Simulation summary

| Crystal | Space group | System | Method | Result |
|---|---|---|---|---|
| Ta4Mo3 | R3m | Mo-site W (WMo) (next to 1 Mo and 7 Ta), on 1 of 12 sublattice sites | LDA | DOS within ~0.4 eV of E_F 0.814 states/eV per atom |
| Ca2PdIn | P4/mmm | - | vdW-DF3-opt2 | DOS within ~0.4 eV of E_F 0.544 states/eV per atom |
| AgCuGa | P-6m2 | - | PBEsol | DOS within ~0.4 eV of E_F 0.286 states/eV per atom |
| Ir2ZnGa | P4/mmm | neutral Ga vacancy (VGa), simulation box of 32 atoms | PBEsol | DOS within ~0.4 eV of E_F 0.515 states/eV per atom |
| Sr2RuCoSi2 | P-4m2 | neutral Si vacancy, 24-atom cell | OFR2 | DOS within ~0.4 eV of E_F 0.698 states/eV per atom |
| ikunolite (Bi4S3) | - | - | LDA | DOS within ~0.4 eV of E_F 0.190 states/eV per atom |
| cubic BaOsO3 | - | - | rMS-RPBEl | DOS within ~0.4 eV of E_F 0.569 states/eV per atom; DOS spin polarization near E_F -5.30 %; max. atomic spin moment m_s 0.733 Bohr magnetons |
| YRh7 | Fm-3m | Rh-site Cu (CuRh) (next to 12 Rh), on 1 of 28 sublattice sites | LDA | DOS within ~0.4 eV of E_F 1.059 states/eV per atom |
| SrAu3Sn2 | P-1 | neutral Sn vacancy (VSn) (7-fold site), simulation box of 24 atoms | r²SCAN | DOS within ~0.4 eV of E_F 0.328 states/eV per atom |
| ScIr2Ga4 | R-3m | neutral Ga vacancy (11-fold site), 49-atom cell | PBEsol | DOS within ~0.4 eV of E_F 0.449 states/eV per atom |
| Ta3NbC4 | R-3m | Ta-site Ti (TiTa) (site 3 of 3), 5.56% Ti-doped | HSE06 | DOS within ~0.4 eV of E_F 0.272 states/eV per atom |
| YNi2Zn3 | P6/mmm | Hf substituting for Y, 1 in 6 | r²SCAN | DOS within ~0.4 eV of E_F 0.568 states/eV per atom |